First-principles data

chalcopyrite As2MgSn (I-42d); AMSET without the carriers' screening of phonons (r2SCAN's bands fitted to HSE06's, with spin-orbit coupling); n-type carrier mobility at 300 K computed with AMSET 1656 cm2/V·s; AMSET power factor at 300 K and optimal electron doping 6.1 μW/(cm K²); n-type Seebeck coefficient S (10¹⁹ cm⁻³, 300 K, AMSET) -76 uV/K; ZT at optimal n-type doping (T = 300 K, assumed κL) 0.16; second-best-axis μn at 300 K computed with AMSET 1581 cm2/V·s; polar optical phonon scattering rate of electrons in the pure crystal at 300 K 9.6 per ps